Computed values

| compound | system | method | remark | effective CN in cation plane 1, numbered from the surface inward and averaged over both faces | effective CN in cation plane 2, numbered from the surface inward and averaged over both faces | effective CN in cation plane 3, numbered from the surface inward and averaged over both faces | effective CN in cation plane 4, numbered from the surface inward and averaged over both faces |
|---|---|---|---|---|---|---|---|
| unsupported 8-cation-layer HfO2 (112) slab cleaved from the tetragonal P42/nmc phase | hkl in the 3.6 × 3.6 × 5.2 Å cell setting, 1×2 surface supercell, pristine surfaces | r2SCAN+rVV10 | not checked against measurements; it may have no barrier to the lower form; only metastable | 5.2 | 6.0 | 7.0 | 6.5 |